Calculated properties

## Y0.492Ho0.508N in No. 225, random solid solution
r2SCAN results
ΔHf: -2.00 eV atom⁻¹

## Ge0.733Cr0.267Te in No. 160, random solid solution
r²SCAN+rVV10 results
ΔHf: -0.09 eV atom⁻¹

## Zr1.25La3.75Si4 in P41212, random alloy
r2SCAN results
ΔHf: -0.70 eV atom⁻¹

## Mg0.5Zn0.5V2O6 in No. 12, random solid solution
r2SCAN results
ΔHf: -2.50 eV atom⁻¹

## SrB2H6 in No. 160
r²SCAN+rVV10 results
ΔHf: -0.43 eV atom⁻¹

## Si0.5Ge1.5ON2 in Cmc21, random alloy
r2SCAN results
ΔHf: -0.94 eV atom⁻¹

## Sn0.75Rh0.25S in No. 62, random solid solution
r²SCAN+rVV10 results
remark: The cell didn't keep the structure that is given, since its atoms moved up to 2.5 Å from their sites, so its values are those of a distorted form
ΔHf: -0.44 eV atom⁻¹

## Fe0.25Rh0.75Ga3 in No. 136, random solid solution
r2SCAN results
ΔHf: -0.36 eV atom⁻¹

## YFeF6 in No. 12
r²SCAN+U+rVV10 results
ΔHf: -3.44 eV atom⁻¹

## C16H16ClNO4 in Cc
r²SCAN+rVV10 results
ΔHf: -0.22 eV atom⁻¹

## Ti0.875Hf0.125O2 in No. 61, random solid solution
r2SCAN results
ΔHf: -3.37 eV atom⁻¹

## BaSn0.2Zr0.8(PO4)2 in C2/m, random alloy
r2SCAN results
ΔHf: -2.98 eV atom⁻¹